First-principles data

Task: estimate the r2SCAN result for Ti substituting for Al at the Σ5 (310)[001] symmetric tilt grain boundary in RuAl with the CsCl structure (substituted for Al where the boundary is most open, one solute atom per 0.84 nm² of grain boundary) (remark: not checked against measurements).
Answer: E<sub>seg</sub> relative to a substitutional site in bulk RuAl (negative if bound) 0.14 eV

Task: estimate the r2SCAN+rVV10//rev-vdW-DF2 result for the reaction Ru(CH3C(O)CC(CH3)O)(acac)* → Ru(acac)* + CH3C(O)CC(CH3)O* on Ru/Si-terminated CsCl-type RuSi(110) (acac: acetylacetonate) (remark: this method puts whole depositions too far uphill).
Answer: reaction energy for separately adsorbed reactants and products 0.19 eV

Task: estimate the rev-vdW-DF2 result for the sublimation 1/4 Zn4(OCH2tBu)4(Et)4(s) → ZnC7H16O(g) (P42/n molecular crystal with 2 formula units in the primitive unit cell) (remark: this method missed its lab check on differences between like compounds).
Answer: zero-point energy change on sublimation -3.2 kJ/mol

Task: estimate the rev-vdW-DF2 result for the surface reaction AlH(hfac)(ads) → AlH(ads) + hfac(ads) on Ru(0001) (hfac: hexafluoroacetylacetonate) (remark: this method missed its lab check).
Answer: E<sub>a</sub> from the adsorbed reactant 1.24 eV

Task: estimate the ωB97M-V/SMD//B3LYP-D4 result for the oxidative attack of H<sub>2</sub>O<sub>2</sub> on the In–P bond of the In(OH)<sub>2</sub>(H<sub>2</sub>O)–PH<sub>2</sub> cluster model of InP in water (microsolvated by 3 additional H2O, c(etchant) = 1 mol/L, oxidation in multiple steps) (remark: this method missed its lab check; probably too high, as this functional overestimates saddles with a long O-O bond; the metal has fewer neighbors than in many solids, so may react far more easily than its film; the metal may hold too few waters; ωB97M-V's barriers on metals are below measured ones).
Answer: gas-phase electronic energy component of the Gibbs free energy of activation at 25 °C 188.2 kJ/mol, ΔΔG‡_solv (continuum model, 25 °C) -43.2 kJ/mol, ΔZPE‡ at 25 °C -11.1 kJ/mol, thermal enthalpy contribution to the Gibbs free energy of activation at 25 °C 4.7 kJ/mol and contribution of the entropy of activation to ΔG‡ at 25 °C (−TΔS‡) -11.0 kJ/mol

Task: estimate the PBE0-D3(BJ) result for the gas-phase reaction La(SiMe3)Cl2 → LaCl2 + SiMe3 (remark: not checked against measurements).
Answer: reaction enthalpy for bond cleavage at 298 K 220.7 kJ/mol and ΔrS(298 K, 1 bar) 166 J/(mol K)

Q: What does r2SCAN give for a rhodium atom occupying a gallium lattice site (Rh<sub>Ga</sub>) in InGaZnO<sub>4</sub> (P2/m, No. 10) (ordered cation arrangement, most stable geometry at each charge q) (remark: not checked against measurements)?
A: The relaxation volume of the defect with charge +2, electron chemical potential at the VBM is 8.6 Å3, the relaxation volume at charge +2, Fermi level at the bottom of the conduction band is 15.0 Å3, the dΔE_f/dε for (001) in-plane biaxial strain (positive in tension), q = +2, ε<sub>F</sub> = 0 at the VBM is 28 meV/% and the formation energy strain slope, uniaxial tension ∥ [100], q = +2, E<sub>F</sub> − E<sub>VBM</sub> = 0 is -10 meV/%.

Q: What does CCSD(T)//ωB97X-D3(BJ) give for S⁻ formation from gaseous MoS<sub>3</sub> by electron-induced ion-pair dissociation, leaving MoS<sub>2</sub>⁺ (remark: not checked against measurements; some of this molecule's thresholds have a large triples correction; spin-contaminated)?
A: The thermodynamic threshold energy at 0 K is 10.28 eV.